First-principles data

Task: estimate the DFT (r2SCAN) result for PaCaAsO₂ in I4mm.
Answer: formation energy -2.87 eV atom⁻¹

Task: estimate the DFT (r2SCAN) result for Zr₂S₃ in P2₁/m.
Answer: solar absorptance αs (opaque) 58 %, luminous transmittance T_lum for a 10 nm thin film 73 %, bandwidth of hyperbolic dispersion 0.00 eV and absorptive part ε2 of the interband dielectric function averaged from 800 to 2500 nm 28

Task: estimate the DFT (r2SCAN) result for Al₁₂Mg₁₆Sc in I-43m (remark: metallic, and in good metals electrons carry most of the heat).
Answer: Pugh's ductility index (B/G) 2.36, longitudinal wave speed cL 6.31 km/s, S-wave velocity VS 3.29 km/s, mean acoustic wave velocity 3.68 km/s, Debye temperature 406 K and κ_min 0.99 W m-1 K-1

Task: estimate the r2SCAN+U result for PuCaLi₂F₈ in I-4.
Answer: distance to the convex hull 0.0 meV/atom and density ρ 5.08 g cm⁻³

Task: estimate the r2SCAN+rVV10 result for In3Sn2Bi2 in Immm.
Answer: minimum Sn–Sn interatomic distance 3.03 Å, NN Sn–Bi separation 3.24 Å and minimum In–In interatomic distance 3.28 Å

Task: estimate the hybrid DFT (HSE06) result for K₄SiSe₄ in P4₂/nmc.
Answer: theoretical bandgap energy 3.25 eV

Task: estimate the DFT (r2SCAN) result for PdHf₂Sb in P2₁/m.
Answer: abs(CQ) for Sb 54.1 MHz and position of the highest-frequency peak in the antimony NQR spectrum 14.5 MHz

Q: What does r2SCAN+rVV10 give for C₃H₁₄Cl₅N in Cc?
A: The formation energy is -0.44 eV atom⁻¹.

Q: What does r2SCAN+rVV10 give for PdRb₂P₂ in Cmcm?
A: The theoretical bandgap energy is 1.15 eV.

Task: estimate the DFT (r2SCAN) result for Mn₂TeSe₂ in Immm.
Answer: L* 71, a* value -8, b* coordinate in CIELAB colour space 7 and chroma C* 10

Q: What does DFT (r2SCAN) give for RuMnP in P2₁/c?
A: The maximum spin moment within an atomic sphere is 2.81 μ_B.

Q: What does DFT (r2SCAN) give for Ir₆WZr in P-6m2?
A: The DOS at EF is 0.39 per eV per atom.